Calculated properties

Ru2MnGe (space group Fm-3m) was studied in r²SCAN, where its ruthenium phonon band centre equals 171 cm⁻¹, its manganese phonon band centre equals 242 cm⁻¹ and its germanium phonon band centre equals 190 cm⁻¹.
Ca3Fe2Si3O12 (space group Ia-3d) was studied in r2SCAN+U, where its calcium phonon band centre equals 234 cm⁻¹, its iron phonon band centre equals 254 cm⁻¹, its silicon phonon band centre equals 572 cm⁻¹ and its oxygen phonon band centre equals 490 cm⁻¹.
3C-aluminum nitride was studied in r²SCAN, where its aluminum phonon band centre equals 439 cm⁻¹ and its nitrogen phonon band centre equals 626 cm⁻¹.
K2NaCo(NO2)6 (space group Fm-3) was studied in r2SCAN+U, where its potassium phonon band centre equals 106 cm⁻¹, its sodium phonon band centre equals 120 cm⁻¹, its cobalt phonon band centre equals 330 cm⁻¹, its nitrogen phonon band centre equals 832 cm⁻¹ and its oxygen phonon band centre equals 454 cm⁻¹.